First-principles data

Within transition-state theory on optB88-vdW//r2SCAN+rVV10, the reaction [C3H7O]* + Ru(EtCp)2 → EtCp* + [C3H7O]Ru(EtCp) (Ru(EtCp)2 = bis(ethylcyclopentadienyl)ruthenium) at a full inhibitor layer of isopropanol (bound by iPrOH → C3H7O* + ½ H2; 5.0 per nm²) on clean TiN (100) facet (at a gas pressure of 10 Pa, in a 1.78 nm² simulation cell) (remark: not checked against measurements; from a constrained structure, not a true saddle; with estimated vibrations) is found to have a log10 of the reaction probability per surface collision at 250 °C of -82.9.
The reaction [C6H6N]* + Mo(C6H6)2 → [C6H6N]Mo(C6H6)* + C6H6 at a full inhibitor layer of aniline (bound by aniline + OH* → C6H6N* + H2O; 4.5 per nm²) on amorphous Al2O3 with 7.2 OH per nm² (1.11 nm² cell, gas at 10 Pa) was studied in transition-state theory on rev-vdW-DF2//r2SCAN+rVV10 (remark: not checked against measurements; a higher saddle may lie on the way; a structure isn't fully relaxed; from a constrained structure, not a true saddle; one patch of a glass that a learned potential made; the slab has a lower form; with estimated vibrations), where its log10 of the reaction probability per surface collision at 250 °C equals -52.6.
Within transition-state theory on r2SCAN+rVV10, the reaction PhSH → SPh* + H* (by S-H scission; PhSH = benzenethiol) on bare W(110) surface (at a gas pressure of 10 Pa, in a 1.13 nm² simulation cell) (remark: this method missed its lab check on sticking probabilities; an upper limit; no saddle was found) is found to have a log10 of the reaction probability per surface collision at 250 °C of 0.0.
Within transition-state theory on r2SCAN+rVV10, the reaction MoO2Cl2 → MoO2Cl* + Cl* at a full inhibitor layer of bis(dimethylamino)dimethylsilane (bound by SiMe2(NMe2)2 → SiC6H17N2* + ½ H2; 2.0 per nm²), less one molecule per cell, on bare Mo(110) (1.54 nm² cell, gas at 10 Pa) (remark: not checked against measurements; an upper limit; with estimated vibrations) is found to have a log10 of the reaction probability per surface collision at 400 °C of 0.0.